HSE06@PBE run on β-germanium nitride (#176) finished: calculated energy band gap = 3.13 eV